DFT results

Q: What does r²SCAN give for tetragonal Sm$_{2}$ErSi$_{2}$ (space group P4/mbm)?
A: The incompressibility is 79 GPa.

Task: estimate the r²SCAN result for triclinic NiBe$_{8}$Si$_{7}$As$_{12}$P$_{4}$ (space group P1).
Answer: volume per atom 18.2 Å3/atom